1. Pt3B (space group P6322), S substituting for B, 1 in 6: AM05 average DOS within approximately ±0.4 eV of the Fermi level 0.510 states/eV per atom
2. MgTiTa (space group P4/nmm), (110) surface, 9.2 Å film: HSE06 hybrid DFT electron work function 4.1 eV
3. Ba2SrFeO6 (space group No. 87), chlorine dopant on an oxygen site (Cl_O) (site 1 of 2), 1 out of 24: r2SCAN meta-GGA average DOS within approximately ±0.4 eV of the Fermi level 0.303 states/eV per atom, spin polarization near the Fermi level -84.00 %, total spin moment per cell 15 Bohr magnetons, largest on-site spin moment 2.458 Bohr magnetons
4. Cu3Sn (space group P63/mmc), (11-20) surface, 8.2 Å film: HSE06 hybrid DFT electron work function 4.3 eV
5. Fe4Co3NiB4 (space group Amm2), neutral Fe vacancy (site 2 of 3), 36-atom cell, from the pure elements: BEEF-vdW (remark: doubtful: it includes the strain energy of another functional's geometry) formation enthalpy 2.0 eV
6. ordered In0.2Al0.8P0.8As0.2 (space group No. 160), neutral vacant indium site (Vac_In), 40-atom host supercell: HISS (remark: doubtful) total spin moment per cell 0.500 Bohr magnetons, largest on-site spin moment 0.491 Bohr magnetons
7. Ba3YSb3 (space group No. 15), strontium dopant on a barium site (Sr_Ba) (4-fold site), 1 out of 12: B3LYP calculated maximum gap around the Fermi energy 1.312 eV, calculated electronic gap between occupied and empty levels 1.312 eV
8. CaZnAsCl, atomically thin sheet: HSEsol conduction band minimum below the vacuum level 3.6 eV
9. In3Te4 (space group No. 166), gold dopant on an indium site (Au_In) (site 2 of 2), 1 out of 12: GAM (remark: doubtful: it includes the strain energy of another functional's geometry) energy of substitution 1.0 eV
10. (11-20)-oriented CaAl2Si2-type BaMg2As2 surface, slab thickness = 8.9 Å: DFT-LDA calculated E_gap 1.3 eV
11. dimagnesium silicate (space group No. 164), bismuth dopant on a silicon site (Bi_Si), 1 out of 6: HSE06 hybrid DFT energy of substitution 8.5 eV
12. Al5BN3As3 (space group No. 156), oxygen dopant on a nitrogen site (O_N) (site 1 of 3), 1 out of 12: r2SCAN meta-GGA average DOS within approximately ±0.4 eV of the Fermi level 0.101 states/eV per atom